Simulation summary

We ran r²SCAN ΔSCF on r²SCAN+rVV10 geometries on an F atom (bonded to B; accepting 2 H bonds from O; one of 3 alike) of intact adsorbed BF3 on hydroxylated (0001) surface of α-Al2O3 with a bridging OH density of 15.3 nm⁻² (0.73 nm⁻² coverage) (remark: not checked against measurements) and found that its F 1s binding energy shift relative to F bonded to B in gas-phase BF3 is -4.22 eV, its initial-state term of ΔE_B(F 1s) relative to F attached to B in BF3 gas is -2.66 eV and its final-state contribution to the F 1s core-level shift relative to F bonded to B in gas-phase BF3 is -1.56 eV. We ran RPBE ΔSCF on r²SCAN+rVV10 geometries on an F atom (bonded to Mo, and to Mo of the surface) of intact adsorbed MoF6 on Mo(110) with one threefold-site O atom per two top-layer Mo atoms (2×1 periodicity) (0.89 nm⁻² coverage) (remark: not checked against measurements; partly dissociated, with a bond stretched by over 18%; at best metastable, as a reacted form is lower; a bond of the surface opens) and found that its F 1s binding energy shift relative to F bonded to Mo in gas-phase MoF6 (work function of the adsorbate-free surface added) is -3.44 eV. We ran PBEsol ΔSCF on r²SCAN+rVV10 geometries on an F atom (bonded to Mo, and to Hf of the surface) of intact adsorbed MoF6 on amorphous HfO2 with 6.7 OH per nm² (coverage 0.84 per nm²) (remark: not checked against measurements; one small patch, and a learned potential made the glass; partly dissociated, with a bond stretched by over 18%; a bond of the surface opens) and found that its F 1s binding energy shift relative to F bonded to Mo in gas-phase MoF6 is -4.05 eV. We ran PBEsol ΔSCF on r²SCAN+rVV10 geometries on an F atom (in FXe; bonded to Xe) of reacted XeF2 (split into FHOXe (with OH from the slab, with no bond to the surface) and F (on Si)) on hydroxylated α-cristobalite SiO2(101) (single silanols, 4.9 OH/nm²) (0.61 nm⁻² coverage) (remark: not checked against measurements; other products may be lower) and found that its F 1s binding energy shift relative to F bonded to Xe in gas-phase XeF2 is -1.71 eV. When the F_i-Cl_C complex in 4H-SiC (4H polytype, charge +2, on the C site with 4 Si at 1.89 Å, atom: F with 3 Si at 1.82 to 2.16 Å, 1 Cl at 2.25 Å and 4 C at 2.31 to 2.35 Å, part of the defect) is calculated with PBEsol ΔSCF on r²SCAN geometries (remark: such values missed their lab check, which had only other elements), the F 1s core-level shift with respect to F_C in the +1 charge state is -0.77 eV. When an F atom (bonded to Si of the surface) of reacted hexafluorobutadiene (split into C4F5 (on Co and Si) and F (on Si)) on bare CoSi2(111), ending in a Si-Co-Si trilayer (coverage 0.91 per nm²) is calculated with RPBE ΔSCF on r²SCAN+rVV10 geometries (remark: not checked against measurements; other products may be lower), the F 1s binding energy shift relative to F bonded to C in gas-phase C4F6 (1.35 Å from its heavy neighbor), with the adsorbate-free surface's work function added is -3.96 eV. When an F atom (in F4W; bonded to W, and to Al of the surface) of reacted WF6 (split into F4W (on Al and Ru) and 2 × F (on Al and Ru)) on bare RuAl(110) (coverage 1.00 per nm²) is calculated with PBEsol ΔSCF on r²SCAN+rVV10 geometries (remark: not checked against measurements; other products may be lower), the F 1s binding energy shift relative to F bonded to W in gas-phase WF6 (work function of the adsorbate-free surface added) is -3.33 eV. We ran r²SCAN ΔSCF on r²SCAN+rVV10 geometries on an F atom (in CF2; bonded to C; one of 2 alike) of reacted CF2 (inserted into a surface Si-Si bond) on Cl-terminated Si(100)-(2×1) (one Cl per dimer atom) (0.85 nm⁻² coverage) (remark: not checked against measurements; other products may be lower) and found that its F 1s binding energy shift relative to F bonded to C in gas-phase CF2 is -4.05 eV, its initial-state term of ΔE_B(F 1s) relative to F attached to C in CF2 gas is -1.18 eV and its final-state contribution to the F 1s core-level shift relative to F bonded to C in gas-phase CF2 is -2.87 eV. We ran PBEsol ΔSCF on r²SCAN+rVV10 geometries on an F atom (in HF, which has no bond to the surface; bonded to H; donating an H bond to F) of reacted F2 (split into HF (with H from the slab, with no bond to the surface) and F (on Ru)) on Ru(0001), with a full layer of H in fcc hollows (coverage 0.99 per nm²) (remark: not checked against measurements; other products may be lower) and found that its F 1s binding energy shift relative to F bonded to F in gas-phase F2, after adding the work function of the adsorbate-free surface is -6.52 eV. When the H_i-F_O complex in anatase TiO2 (charge +2, atom: F with 3 Ti at 2.07 to 2.22 Å and 2 O at 2.48 Å, part of the defect) is calculated with HSE06 ΔSCF on r²SCAN geometries (remark: such values missed their lab check, which had only other elements), the F 1s core-level shift with respect to F_O in the +1 charge state is 0.02 eV. When an F atom (in ClF2; bonded to Cl) of reacted ClF3 (split into ClF2 (on In and O) and F (on Zn)) on clean surface of InGaZnO4 in the amorphous phase (0.86 nm⁻² coverage) is calculated with r²SCAN ΔSCF on r²SCAN+rVV10 geometries (remark: not checked against measurements; one small patch, and a learned potential made the glass; other products may be lower; less sure, as electrons probably drifted into a level that the hole pulls down), the F 1s CLS w.r.t. site-averaged Cl-bound F in ClF3(g) is -0.98 eV and the final-state (screening) part of the F 1s shift (relative to F bonded to Cl in gaseous ClF3, the mean over its unlike such atoms) is -1.90 eV. We ran r²SCAN ΔSCF on r²SCAN+rVV10 geometries on an F atom (bonded to Rh of the surface; one of 2 alike) of reacted SF6 (split into F3S (on Rh) and 3 × F (on Rh)) on adsorbate-free Rh(111) (1.01 nm⁻² coverage) (remark: not checked against measurements; other products may be lower) and found that its F 1s binding energy shift relative to F bonded to S in gas-phase SF6 (work function of the adsorbate-free surface added) is -6.90 eV, its initial-state contribution to the F 1s core-level shift relative to F bonded to S in gas-phase SF6, with the work function of the adsorbate-free surface added is -2.42 eV and its final-state component ΔE_final of the F 1s shift from F bonded to S in SF6 gas, after addition of the work function of the surface without adsorbate is -4.48 eV. When an F atom (in F5Mo; bonded to Mo; one of 2 alike) of reacted MoF6 (split into F4Mo (on Ni and Si) and 2 × F (on Si)) on bare NiSi(010), in the setting Pnma, whose b is the shortest axis (coverage 0.89 per nm²) is calculated with PBEsol ΔSCF on r²SCAN+rVV10 geometries (remark: not checked against measurements; the thin slab distorts; the surface is metastable, as it has a lower form; other products may be lower), the F 1s binding energy shift relative to F bonded to Mo in gas-phase MoF6 (work function of the adsorbate-free surface added) is -4.67 eV. When an F atom (bonded to Ta of the surface; one of 4 alike) of reacted SF6 (split into F2S (on Ta) and 4 × F (on Ta)) on clean c-TaN(100) with a distorted structure (0.65 nm⁻² coverage) is calculated with RPBE ΔSCF on r²SCAN+rVV10 geometries (remark: not checked against measurements; the thin slab distorts; the surface is metastable, as it has a lower form; the slab is probably too thin, so it may be 0.4 eV off; other products may be lower), the F 1s binding energy shift relative to F bonded to S in gas-phase SF6 (work function of the adsorbate-free surface added) is -7.23 eV. We ran PBEsol ΔSCF on r²SCAN+rVV10 geometries on an F atom (bonded to Mo; 3.9 Å above the adsorbate-free surface's top heavy atom) of intact adsorbed MoF6 on bare TiN(100) surface (0.86 nm⁻² coverage) (remark: not checked against measurements) and found that its F 1s binding energy shift relative to F bonded to Mo in gas-phase MoF6 (work function of the adsorbate-free surface added) is -7.22 eV. When an F atom (bonded to B) of intact adsorbed BF3 on clean (001)-oriented C54 TiSi2 surface (0.64 nm⁻² coverage) is calculated with RPBE ΔSCF on r²SCAN+rVV10 geometries (remark: not checked against measurements; the thin slab distorts; the surface is metastable, as it has a lower form), the F 1s binding energy shift relative to F bonded to B in gas-phase BF3 (work function of the adsorbate-free surface added) is -4.84 eV.